Computed values

We ran DFT-r2SCAN on hydrogen interstitial defect in a-In-Hf-O, In/Hf = 5/1 (site mean) (remark: a learned potential made the glass; not checked against measurements; the RPA puts such levels lower in energy) and found that its energy below the CB edge at which the +1 and -1 charge states have equal formation energies (only the hydride counted for -1) is -1.02 eV. We ran DFT-HSE06 on an yttrium-on-hafnium substitution in hafnon (HfSiO4) (charge 0, spin 1/2, about C1 symmetry, nucleus: Si with 4 O at 1.60 to 1.66 Å, 1.66 Å from the atom with the most spin) (remark: the defect's images may have set the spin's place; the isotropic part lacks core polarization) and found that its smallest-magnitude principal value of the ²⁹Si hyperfine tensor is 21.9 MHz, its ²⁹Si principal hyperfine coupling constant (intermediate in magnitude) is 24.0 MHz and its ²⁹Si HF tensor principal value A_ii (largest in magnitude) is 24.9 MHz. We ran DD-PBE0 on HSE06 geometries on La on Zr's site next to La on Zr's site in ZrSiO4 (I41/amd) (charge +2, spin 2, about C2 symmetry, nucleus: Si with 4 O at 1.60 to 1.65 Å, 1.65 Å from the atom with the most spin, mean of 2 alike) (remark: the defect's images may have set the spin's place) and found that its spin density integrated over the atom's Voronoi cell is -0.010 electrons. When a complex of an interstitial hydrogen atom and an aluminum-on-zirconium substitution in ordered Hf0.5Zr0.5O2 (No. 7) (total magnetic moment 1 μB for q = -1 and 0 μB for q = -2, metastable configuration at q = -2) is calculated with DD-r2SCAN (remark: one charge is never the lowest (negative U); the host also self-traps holes; such values missed their lab check), the emission FWHM at 0 K for hole capture in charge state -2 is 0.50 eV.